Task: estimate the r2SCAN+rVV10 result for ordered CdTe0.75Se0.25 (#215).
Answer: formation enthalpy -0.6 eV atom⁻¹

Task: estimate the r2SCAN result for Fe5Co4Al (P4/mmm).
Answer: formation enthalpy -0.2 eV atom⁻¹

Task: estimate the r2SCANh result for Ti7ZrHg6Ba2O24 (#146).
Answer: formation enthalpy -2.5 eV atom⁻¹

Task: estimate the r2SCAN+rVV10 result for Ga4Cd3HgAs4S4 (#6).
Answer: formation enthalpy -0.5 eV atom⁻¹

Task: estimate the r2SCAN result for SiC3 (#12).
Answer: formation enthalpy 0.7 eV atom⁻¹

Task: estimate the r2SCAN result for Rh3Y4 (#166).
Answer: formation enthalpy -0.8 eV atom⁻¹

Task: estimate the r2SCAN result for NiAg2La2O4 (#123).
Answer: formation enthalpy -2.0 eV atom⁻¹

Task: estimate the r2SCAN+U result for Cr2O3 (#71).
Answer: formation enthalpy -2.3 eV atom⁻¹
Experimentally, Cr2O3 (R-3c) has a formation enthalpy of -1139.7 kJ/mol (298 K).

Q: What does r2SCAN+rVV10 give for NaSrHgBi (P4/nmm)?
A: The formation enthalpy is -0.7 eV atom⁻¹.

Q: What does r2SCANh give for BaTe3 (#113)?
A: The formation enthalpy is -1.1 eV atom⁻¹.

Q: What does r2SCAN+rVV10 give for SnBaTl2Te4 (#122)?
A: The formation enthalpy is -0.7 eV atom⁻¹.

Task: estimate the r2SCAN result for TiAl9Cu5S20 (#12).
Answer: formation enthalpy -1.0 eV atom⁻¹

Q: What does r2SCAN+D4 give for AgGeTe3 (R3m)?
A: The formation enthalpy is 0.0 eV atom⁻¹.

Task: estimate the r2SCAN result for AlMo2Si3 (#151).
Answer: formation enthalpy -0.4 eV atom⁻¹

Task: estimate the r2SCAN result for Zr5Sb3 (#193).
Answer: formation enthalpy -0.8 eV atom⁻¹

Q: What does r2SCAN+rVV10 give for Pd4Mg3YGeSb3 (#215)?
A: The formation enthalpy is -0.7 eV atom⁻¹.

Q: What does r2SCAN give for Sr3WO6 (P21/c)?
A: The formation enthalpy is -3.0 eV atom⁻¹.

Q: What does r2SCAN give for Li6Cd5SnSb4 (I-4)?
A: The formation enthalpy is -0.4 eV atom⁻¹.

Task: estimate the r2SCAN result for Au3Ag2Rb (#65).
Answer: formation enthalpy -0.2 eV atom⁻¹

Q: What does r2SCAN+rVV10 give for Mg2NaK3Si2O8 (#7)?
A: The formation enthalpy is -2.7 eV atom⁻¹.

Q: What does r2SCAN give for Be4AuAg (#31) (no spin)?
A: The formation enthalpy is 0.1 eV atom⁻¹.

Q: What does r2SCAN give for FeIr (Pm-3m)?
A: The formation enthalpy is -0.2 eV atom⁻¹.

Task: estimate the r2SCAN result for Al2NiLi (#225).
Answer: formation enthalpy -0.5 eV atom⁻¹

Q: What does r2SCAN give for BaPd2Sb2 (P4/nmm)?
A: The formation enthalpy is -0.9 eV atom⁻¹.